DFT results

Calculations on NbVN₂ in No. 174 with PET-OMat-S (machine-learned potential) yield a bulk modulus of 293 GPa.
Calculations on SnSi3CGe3 in Pm with LDA yield a bulk modulus of 87 GPa.
With LDA, we obtain for ordered InP₀.₄As₀.₄Sb₀.₂ in No. 119 a bulk modulus of 60 GPa.
With PET-OMat-S (machine-learned potential), we obtain for AuYSe₂ in No. 156 a bulk modulus of 29 GPa.
With SevenNet-0 (machine-learned potential), we obtain for HfZrNbN3 in P3m1 a bulk modulus of 290 GPa.
Calculations on TiIrO4 in Cmmm with MACE-MPA-0 (machine-learned potential) yield a bulk modulus of 207 GPa.
With PET-OMAD-S+D3(BJ) (machine-learned potential), we obtain for ordered Cd₀.₅Zn₀.₅Se₀.₂₅Te₀.₇₅ in No. 25 a bulk modulus of 52 GPa.
With PET-OMat-S (machine-learned potential), we obtain for AuCuSnBi in P3m1 a bulk modulus of 70 GPa.
With MACE-MPA-0+D3(BJ) (machine-learned potential), we obtain for ordered Zn₀.₅Cd₀.₅Al₂O₄ in No. 216 a bulk modulus of 188 GPa.
Calculations on BaThTe4 in C2/m with MACE-MPA-0 (machine-learned potential) yield a bulk modulus of 36 GPa.
With PET-OMat-S (machine-learned potential), we obtain for ordered K₄Zn₀.₅Hg₀.₅PAs in No. 6 a bulk modulus of 15 GPa.
With MACE-MPA-0+D3(BJ) (machine-learned potential), we obtain for TaNb3N4O4 in Cm a bulk modulus of 195 GPa.